Computed values

| crystal | symmetry | method | result | observed |
|---|---|---|---|---|
| Ag2PbGeS4 | Ama2 | r2SCAN shifted to the HSE06 gap | refractive index n (λ → ∞) 2.71; clamped-ion dielectric permittivity ε(∞) 7.37; index of refraction at 589 nm 2.99; Δn(λ → ∞) 0.054; birefringence at a wavelength of 589 nm 0.078; E_onset (direct absorption, α = 1/μm) 2.43 eV | - |
| Ba(OH)Br·2H2O | P4/nmm | r2SCAN+rVV10 shifted to the HSE06 gap | refractive index n (λ → ∞) 1.70; clamped-ion dielectric permittivity ε(∞) 2.88; index of refraction at 589 nm 1.72; Δn(λ → ∞) 0.025; birefringence at a wavelength of 589 nm 0.028; Abbe's number 49 | - |
| AuMgNaTe2 | P2/c | r2SCAN+rVV10 shifted to the HSE06 gap | refractive index n (λ → ∞) 2.64; clamped-ion dielectric permittivity ε(∞) 6.95; index of refraction at 589 nm 2.95; Δn(λ → ∞) 0.293; birefringence at a wavelength of 589 nm 0.376; E_onset (direct absorption, α = 1/μm) 2.51 eV | - |
| Mo4Pr2O15 | P-1 | r2SCAN shifted to the HSE06 gap | refractive index n (λ → ∞) 2.02; clamped-ion dielectric permittivity ε(∞) 4.07; index of refraction at 589 nm 2.07; Δn(λ → ∞) 0.058; birefringence at a wavelength of 589 nm 0.060; Abbe's number 27 | - |
| VP2O7 | P-1 | r2SCAN+U shifted to the HSE06 gap | refractive index n (λ → ∞) 1.81; clamped-ion dielectric permittivity ε(∞) 3.28; index of refraction at 589 nm 1.87; Δn(λ → ∞) 0.199; birefringence at a wavelength of 589 nm 0.244; Abbe's number 17 | - |
| TaHfInO6 | P-31c | r2SCAN shifted to the HSE06 gap | refractive index n (λ → ∞) 2.07; clamped-ion dielectric permittivity ε(∞) 4.27; index of refraction at 589 nm 2.11; Δn(λ → ∞) 0.129; birefringence at a wavelength of 589 nm 0.136; Abbe's number 35 | - |
| Zr6SrO2F22 | P6_3mc | r2SCAN shifted to the HSE06 gap | refractive index n (λ → ∞) 1.67; clamped-ion dielectric permittivity ε(∞) 2.79; index of refraction at 589 nm 1.68; Δn(λ → ∞) 0.045; birefringence at a wavelength of 589 nm 0.049; Abbe's number 64 | - |
| Ac2GeBr2 | P-3m1 | r2SCAN+rVV10 shifted to the HSE06 gap | refractive index n (λ → ∞) 3.03; clamped-ion dielectric permittivity ε(∞) 9.20; index of refraction at 589 nm 2.58; Δn(λ → ∞) 0.564; birefringence at a wavelength of 589 nm 0.782; E_onset (direct absorption, α = 1/μm) 0.93 eV | - |
| BiInIr2Nb2 | I-42d | r2SCAN shifted to the HSE06 gap | refractive index n (λ → ∞) 4.39; clamped-ion dielectric permittivity ε(∞) 19.3; index of refraction at 589 nm 6.15; Δn(λ → ∞) 0.001; birefringence at a wavelength of 589 nm 0.227; E_onset (direct absorption, α = 1/μm) 1.47 eV | - |
| Ag3SbTe3 | R-3 | r2SCAN+rVV10 shifted to the HSE06 gap | refractive index n (λ → ∞) 4.78; clamped-ion dielectric permittivity ε(∞) 22.8; index of refraction at 589 nm 4.82; Δn(λ → ∞) 0.287; birefringence at a wavelength of 589 nm 0.942; E_onset (direct absorption, α = 1/μm) 1.15 eV | - |
| PaBaPO2 | P4mm | r2SCAN shifted to the HSE06 gap with spin–orbit coupling | refractive index n (λ → ∞) 2.59; clamped-ion dielectric permittivity ε(∞) 6.69; index of refraction at 589 nm 2.98; Δn(λ → ∞) 0.505; birefringence at a wavelength of 589 nm 0.794; E_onset (direct absorption, α = 1/μm) 2.21 eV | - |
| RbCsH2Cl4 | I422 | r2SCAN+rVV10 shifted to the HSE06 gap | refractive index n (λ → ∞) 1.61; clamped-ion dielectric permittivity ε(∞) 2.60; index of refraction at 589 nm 1.63; Δn(λ → ∞) 0.091; birefringence at a wavelength of 589 nm 0.097; Abbe's number 49 | - |
| VIn2Te4 | P-3m1 | r2SCAN+rVV10 shifted to the HSE06 gap | refractive index n (λ → ∞) 3.02; clamped-ion dielectric permittivity ε(∞) 9.09; index of refraction at 589 nm 3.26; Δn(λ → ∞) 0.325; birefringence at a wavelength of 589 nm 0.199; E_onset (direct absorption, α = 1/μm) 1.19 eV | - |
| AlNi2YSr2O7 | Ima2 | r2SCAN+U shifted to the HSE06 gap | refractive index n (λ → ∞) 1.91; clamped-ion dielectric permittivity ε(∞) 3.65; index of refraction at 589 nm 1.95; Δn(λ → ∞) 0.047; birefringence at a wavelength of 589 nm 0.057; Abbe's number 30 | - |
| KTP-type KSnO5P | - | r2SCAN shifted to the HSE06 gap | refractive index n (λ → ∞) 1.63; clamped-ion dielectric permittivity ε(∞) 2.65; index of refraction at 589 nm 1.64; Δn(λ → ∞) 0.006; birefringence at a wavelength of 589 nm 0.007; Abbe's number 60 | - |
| BiYO2S | P2_1/m | r2SCAN shifted to the HSE06 gap with spin–orbit coupling | refractive index n (λ → ∞) 2.46; clamped-ion dielectric permittivity ε(∞) 6.08; index of refraction at 589 nm 2.63; Δn(λ → ∞) 0.150; birefringence at a wavelength of 589 nm 0.190; Abbe's number 11 | - |
| GeH2At2 | C2/m | r2SCAN+rVV10 shifted to the HSE06 gap | refractive index n (λ → ∞) 2.69; clamped-ion dielectric permittivity ε(∞) 7.26; index of refraction at 589 nm 3.11; Δn(λ → ∞) 0.242; birefringence at a wavelength of 589 nm 0.444; E_onset (direct absorption, α = 1/μm) 2.55 eV | - |
| Zn2Cd2NaP3 | R-3m | r2SCAN shifted to the HSE06 gap | refractive index n (λ → ∞) 3.15; clamped-ion dielectric permittivity ε(∞) 9.92; index of refraction at 589 nm 3.68; Δn(λ → ∞) 0.189; birefringence at a wavelength of 589 nm 0.147; E_onset (direct absorption, α = 1/μm) 1.14 eV | - |
| lopezite (potassium dichromate(VI)) | - | r2SCAN shifted to the HSE06 gap | refractive index n (λ → ∞) 1.89; clamped-ion dielectric permittivity ε(∞) 3.58; index of refraction at 589 nm 1.96; Δn(λ → ∞) 0.078; birefringence at a wavelength of 589 nm 0.085; Abbe's number 18 | refractive index 1.738 (at 589 nm) |
| Ga(PHS3)(SH) | P1 | r2SCAN+rVV10 shifted to the HSE06 gap | refractive index n (λ → ∞) 2.18; clamped-ion dielectric permittivity ε(∞) 4.76; index of refraction at 589 nm 2.28; Δn(λ → ∞) 0.157; birefringence at a wavelength of 589 nm 0.187; Abbe's number 16 | - |
| AuF (gold(I) fluoride) | I4_1/amd | r2SCAN shifted to the HSE06 gap | refractive index n (λ → ∞) 2.29; clamped-ion dielectric permittivity ε(∞) 5.26; index of refraction at 589 nm 2.50; Δn(λ → ∞) 0.051; birefringence at a wavelength of 589 nm 0.091; E_onset (direct absorption, α = 1/μm) 2.06 eV | - |
| Ta4AlTe6Se2 | Imm2 | r2SCAN+rVV10 shifted to the HSE06 gap | refractive index n (λ → ∞) 3.67; clamped-ion dielectric permittivity ε(∞) 13.5; index of refraction at 589 nm 3.21; Δn(λ → ∞) 0.125; birefringence at a wavelength of 589 nm 0.712; E_onset (direct absorption, α = 1/μm) 1.05 eV | - |
| AuRb5Br4 | I4/mmm | r2SCAN+rVV10 shifted to the HSE06 gap | refractive index n (λ → ∞) 1.73; clamped-ion dielectric permittivity ε(∞) 2.98; index of refraction at 589 nm 1.78; Δn(λ → ∞) 0.013; birefringence at a wavelength of 589 nm 0.026; Abbe's number 15 | - |
| C16H26N2S2 | P-1 | r2SCAN+rVV10 shifted to the HSE06 gap | refractive index n (λ → ∞) 1.74; clamped-ion dielectric permittivity ε(∞) 3.01; index of refraction at 589 nm 1.78; Δn(λ → ∞) 0.263; birefringence at a wavelength of 589 nm 0.316; Abbe's number 23 | - |
| PaNiPb2S5 | Cmc2_1 | r2SCAN shifted to the HSE06 gap | refractive index n (λ → ∞) 2.97; clamped-ion dielectric permittivity ε(∞) 8.83; index of refraction at 589 nm 3.40; Δn(λ → ∞) 0.314; birefringence at a wavelength of 589 nm 0.557; E_onset (direct absorption, α = 1/μm) 1.72 eV | - |
| TaBi2LiS6 | R3 | r2SCAN shifted to the HSE06 gap | refractive index n (λ → ∞) 3.19; clamped-ion dielectric permittivity ε(∞) 10.2; index of refraction at 589 nm 4.25; Δn(λ → ∞) 0.258; birefringence at a wavelength of 589 nm 0.575; E_onset (direct absorption, α = 1/μm) 1.93 eV | - |
| AgGa5Se4S4 | P-42m | r2SCAN shifted to the HSE06 gap | refractive index n (λ → ∞) 2.48; clamped-ion dielectric permittivity ε(∞) 6.15; index of refraction at 589 nm 2.69; Δn(λ → ∞) 0.040; birefringence at a wavelength of 589 nm 0.045; E_onset (direct absorption, α = 1/μm) 1.93 eV | - |
| CdSnCl4 | P2/m | r2SCAN+rVV10 shifted to the HSE06 gap | refractive index n (λ → ∞) 2.01; clamped-ion dielectric permittivity ε(∞) 4.05; index of refraction at 589 nm 2.08; Δn(λ → ∞) 0.106; birefringence at a wavelength of 589 nm 0.112; Abbe's number 20 | - |
| CoNiLa2O6 | R-3 | r2SCAN+U shifted to the HSE06 gap | refractive index n (λ → ∞) 2.91; clamped-ion dielectric permittivity ε(∞) 8.48; index of refraction at 589 nm 3.21; Δn(λ → ∞) 0.028; birefringence at a wavelength of 589 nm 0.166; E_onset (direct absorption, α = 1/μm) 1.91 eV | - |
| Gd2PuO6 | Immm | r2SCAN shifted to the HSE06 gap | refractive index n (λ → ∞) 2.56; clamped-ion dielectric permittivity ε(∞) 6.58; index of refraction at 589 nm 3.04; Δn(λ → ∞) 0.148; birefringence at a wavelength of 589 nm 0.701; E_onset (direct absorption, α = 1/μm) 1.66 eV | - |
| Ac2GeF8 | C2 | r2SCAN shifted to the HSE06 gap | refractive index n (λ → ∞) 1.64; clamped-ion dielectric permittivity ε(∞) 2.70; index of refraction at 589 nm 1.66; Δn(λ → ∞) 0.023; birefringence at a wavelength of 589 nm 0.021; Abbe's number 57 | - |
| PuNp2Li3Se6 | C2/m | r2SCAN shifted to the HSE06 gap | refractive index n (λ → ∞) 2.66; clamped-ion dielectric permittivity ε(∞) 7.05; index of refraction at 589 nm 2.78; Δn(λ → ∞) 0.458; birefringence at a wavelength of 589 nm 0.508; E_onset (direct absorption, α = 1/μm) 1.70 eV | - |